| crystal | system | theory | remark | log10 of the desorption rate constant in s⁻¹ (200 °C) | log10 of the desorption rate constant in s⁻¹ (300 °C) | log10 of the desorption rate constant in s⁻¹ (400 °C) |
|---|---|---|---|---|---|---|
| Al(N(CH3)2)2(iPr-amd) adsorbed on Al-terminated NiAl(100) | iPr-amd: N,N'-diisopropylacetamidinate | detailed balance with unit sticking on rev-vdW-DF2 | this method missed its lab check on binding energies | -8.0 | -2.4 | 1.4 |
| adsorbed C2H4 on θ-CuAl2(101) with mixed Al/Cu termination | - | detailed balance with unit sticking on r2SCAN+rVV10//rev-vdW-DF2 | the same calculation in rev-vdW-DF2 missed its lab check on binding energies | 10.3 | 11.4 | 12.1 |
| Al-terminated D0₂₃-ZrAl3(110) with adsorbed Al(N(CH3)2)(CH3)2 | - | detailed balance with unit sticking on rev-vdW-DF2 | this method missed its lab check on binding energies; some starts fell apart, so it may be short-lived | -0.8 | 2.7 | 5.2 |
| BH3 adsorbed on the Pt(111) surface | - | detailed balance with unit sticking on r2SCAN+rVV10//rev-vdW-DF2 | the same calculation in rev-vdW-DF2 missed its lab check on binding energies | -13.8 | -8.5 | -4.8 |
| CH3CH(CH3)NCCH2 adsorbed on the Al/Cu-terminated (001) surface of η2-CuAl, indexed with b < c < a | - | detailed balance with unit sticking on RPBE//rev-vdW-DF2 | the same calculation in rev-vdW-DF2 missed its lab check on binding energies | 3.9 | 6.6 | 8.5 |
| Al(CH3CH(CH2)CH3)Cl2* on Al-terminated Ni2Al3(10-11) | - | detailed balance with unit sticking on RPBE//rev-vdW-DF2 | the same calculation in rev-vdW-DF2 missed its lab check on binding energies | 3.0 | 5.6 | 7.4 |